First-principles data

| Compound | Space group | Functional | Electron effective mass [mₑ] |
|---|---|---|---|
| ordered CuIn0.5Al0.5S0.5Se1.5 | P1 | HLE17 | 0.18 |
| PbCaS2 | R-3m | TM | 0.29 |
| ordered Mg0.5Zn0.5Se | R3m | PBEsol | 0.12 |
| CsHSe | P21/m | PBEsol | 0.34 |